DFT results

When trigonal LiIrS2 in P-3m1 is calculated with r2SCANh, the calculated smallest direct gap is 2.23 eV, the density is 6.92 g cm⁻³ and the decomposition energy (negative if stable) is -14 meV atom⁻¹.

When orthorhombic LiMgH3 in Cmcm is calculated with r2SCAN, the calculated smallest direct gap is 4.30 eV.

We ran r2SCAN+rVV10 on TiO(CO3) in Fdd2 and found that its calculated smallest direct gap is 2.23 eV.

When tetragonal Ba4Sb2S in I-42d is calculated with r2SCAN+rVV10, the calculated smallest direct gap is 1.16 eV.

We ran HSE06 on Ni2SiO5 in C2/m and found that its calculated smallest direct gap is 1.32 eV and its density is 4.27 g cm⁻³.

We ran r2SCAN on orthorhombic Ba2Sr3(BO3)3Cl in C222_1 and found that its calculated smallest direct gap is 4.57 eV.

We ran r2SCAN on monoclinic BaPdAl2O5 in P2_1/c and found that its calculated smallest direct gap is 2.39 eV.

When InGeO in P2/m is calculated with r2SCAN, the calculated smallest direct gap is 0.30 eV.

When ScAs3Se6 in P-6 is calculated with r2SCAN+rVV10, the calculated smallest direct gap is 1.24 eV.

We ran r2SCAN+rVV10 on triclinic ZrWO5 in P-1 and found that its calculated smallest direct gap is 2.84 eV.

We ran r2SCANh on tetragonal lithium manganese dioxide in I4_1/a and found that its calculated smallest direct gap is 2.43 eV and its density is 4.31 g cm⁻³. Measurements on LiMnO2 (orthorhombic, Pmmn) find a density of 4.2 g/cm³.

When Cd3ZnTe4 in P-43m is calculated with HSE06, the calculated smallest direct gap is 1.71 eV and the calculated band gap with SOC is 1.41 eV.

We ran HSE06 on monoclinic Pb2RhOsO6 in C2/m and found that its calculated smallest direct gap is 1.30 eV.

We ran HSE06 on hexagonal RhSeF in P6_3mc and found that its calculated smallest direct gap is 3.06 eV.

When tetragonal LiBa3Sc2InSb2O5 in I-4m2 is calculated with r2SCANh, the calculated smallest direct gap is 1.64 eV, the density is 5.70 g cm⁻³ and the decomposition energy (negative if stable) is 27 meV atom⁻¹.

We ran r2SCAN+rVV10 on monoclinic CuGa2RhS5 in Cm and found that its calculated smallest direct gap is 0.93 eV.